Computed values

formula & space group & theory & result \\
\hline
Cu2SnTaTe5 & P63mc & r2SCAN+rVV10 & crystal density 7.20 g/cm^3; formation energy ΔE$_{cp}$ relative to the most competing phases 118 meV/atom; cohesion energy 3.80 eV atom⁻¹; DOS(E$_F$) 0.50 per eV per atom \\
BaCa2O3 & P2/m & DFT (r2SCAN) & ΔE$_f$ -3.01 eV atom⁻¹ \\
RhVS4 & P21/m & r2SCAN+rVV10 & largest local moment 1.17 μB; magnetic polarization J 0.00 T; absolute spin polarisation at the Fermi level 0.00 %; energy change from FM to the most stable non-FM ordering -4 meV per magnetic atom \\
magnesium manganese tungsten nitride Mg$_2$MnWN$_4$ & P6$_3$/mmc & hybrid DFT (HSE06) & magnetic moment 0.00 μB/atom \\